First-principles data

* K3CeV2O8 (P-3m1, No. 164): r2SCAN+U magnetic moment per atom 0.07 Bohr magnetons per atom
* MoO2F (Cm, No. 8): r2SCAN+U magnetic moment per atom 0.00 Bohr magnetons per atom
* Rh3Pt4 (Immm, No. 71): DFT (r2SCAN) magnetic moment per atom 0.44 Bohr magnetons per atom
* C9H16CuN2O7 (P-1, No. 2): r2SCAN+rVV10 magnetic moment per atom 0.03 Bohr magnetons per atom
* YZnAl (C2/m, No. 12): DFT (r2SCAN) magnetic moment per atom 0.10 Bohr magnetons per atom
* CoAlTeO6 (C2/c, No. 15): r2SCAN+U magnetic moment per atom 0.00 Bohr magnetons per atom
* Mn2Ir5GeB2 (P4/mbm, No. 127): DFT (r2SCAN) magnetic moment per atom 0.00 Bohr magnetons per atom
* GdY2Mg3Pd2Ag (Amm2, No. 38): DFT (r2SCAN) magnetic moment per atom 0.00 Bohr magnetons per atom
* ZrTiF6 (R-3m, No. 166): r2SCAN+U magnetic moment per atom 0.00 Bohr magnetons per atom
* Fe4O2(O3)(AsO4)3(O2)2 (Cmm2, No. 35): r2SCAN+U magnetic moment per atom 0.00 Bohr magnetons per atom
* VCr3 (P4/mmm): DFT (r2SCAN) magnetic moment per atom 0.13 Bohr magnetons per atom
* MnPd8Sb2 (Imm2, No. 44): DFT (r2SCAN) magnetic moment per atom 0.00 Bohr magnetons per atom